formula & symmetry & case & functional & remark & result & lab value \\
\hline
Na8SnSi6O18 & R-3c & element: Na & a learned potential, harmonic, on a structure that the potential relaxed and DFT didn't & - & minimum optical mode frequency at Γ from a machine-learning force field (MLFF, imaginary modes negative) -101 cm⁻¹; highest zone-centre mode wavenumber from an ML force field neglecting LO/TO splitting 1152 cm⁻¹; lowest phonon frequency at cell-doubling wavevectors from a machine-learning potential (negative if imaginary) -75 cm⁻¹; MLIP minimum phonon frequency ω_min (negative if imaginary, otherwise 0) -101 cm⁻¹; maximum phonon frequency (machine-learning potential) 1211 cm⁻¹ & - \\
BaAlGeF & P3m1 & - & r²SCAN+rVV10 with independent particles and HSE06's gap & - & high-frequency dielectric constant ε_∞ in the independent-particle approximation 9.67; polarization anisotropy of the absorption onset 0.04 eV; photovoltaic efficiency limit for an absorber thickness of 30 nm 7.0 %; α(589 nm) 7.56 per μm & - \\
TlBiS2 & R-3m & - & r²SCAN, of the electrons alone, at long wavelengths & - & index of refraction (n) 3.529; Δn 0.106 & - \\
Zr2Co & I4/mcm & - & r2SCAN meta-GGA & the magnetic order is undecided & maximum local magnetic moment 0.57 Bohr magnetons; abs(P(E_F)) 15 % & - \\
NbMoS3 & P2_1/m & - & r²SCAN, from the optical spectrum & - & ħω_p (Drude) 2.72 eV & - \\
Cs2CeBr6 & P-31m & - & r²SCAN+rVV10 & - & density 3.57 g/cm3; formation energy ΔE_cp relative to the most competing phases 119 meV atom⁻¹; cohesive energy 3.52 eV per atom & - \\
K2UTiO6 & Fm-3m & - & HSE06 hybrid DFT & - & theoretical lowest direct bandgap 3.61 eV & - \\
magnesium silicon phosphide & P-4m2 & - & r2SCAN meta-GGA & - & density 2.29 g/cm3; formation energy ΔE_cp relative to the most competing phases 94 meV atom⁻¹; cohesive energy 3.72 eV per atom & MgSiP2 (chalcopyrite, I-42d): density 2.3 g/cm³ (298 K, X-ray) \\